* Y2H2ClI3 (P3m1): r2SCAN+D3(BJ) formation energy from the elements -1.71 eV atom⁻¹
* MgSrCu2 (P63/mmc): DFT-PBEsol formation energy from the elements -0.04 eV atom⁻¹
* TaSnS3Se (P3m1): revTPSS (remark: doubtful: it includes the strain energy of another functional's geometry) formation energy from the elements -0.54 eV atom⁻¹
* Cd5SSe3Te (R3m): r2SCAN+SOC (remark: doubtful: it includes the strain energy of another functional's geometry) formation energy from the elements -0.60 eV atom⁻¹
* ZnSn3O4 (Pmm2): DFT-HSE06 (remark: doubtful: it includes the strain energy of another functional's geometry) formation energy from the elements -1.17 eV atom⁻¹
* Zr2CrAu (Fm-3m): DFT-PBEsol formation energy from the elements -0.09 eV atom⁻¹
* Ru2RhNiAl4 (Pmm2): vdW-DF2 formation energy from the elements -0.80 eV atom⁻¹
* Sn4Si5Ge (Imm2): DFT-HSE06 formation energy from the elements 0.15 eV atom⁻¹
* Fe2BiNbO6 (R3): r2SCAN+rVV10 formation energy from the elements -1.84 eV atom⁻¹
* Zn4Al3GaP4O4 (P1): MACE-MPA-0 (machine-learned potential) formation energy from the elements -1.10 eV atom⁻¹
* Ga2AlNAs2 (Cm): DFT (LDA) formation energy from the elements -0.44 eV atom⁻¹
* TiNiCuSi2 (I-4m2): DFT-PBEsol formation energy from the elements -0.55 eV atom⁻¹
* Y3AlN4 (R3m): DFT-r2SCAN formation energy from the elements -1.47 eV atom⁻¹
* Mg3PtCu2 (P4/mmm): DFT-HSE06 formation energy from the elements -0.39 eV atom⁻¹
* Ca2In2I3Cl3 (Cm): vdW-DF-cx formation energy from the elements -1.83 eV atom⁻¹
* Cs2Zn2AsP (C2/m): DFT-HSE06 formation energy from the elements -0.49 eV atom⁻¹